First-principles data

CoFeSi in P-3m1 was studied in CHGNet 0.3.0 (machine-learned potential), where its Fe2Si–Co2Si mixing energy (P-3m1 endmembers as reference) equals -28.34 meV atom⁻¹.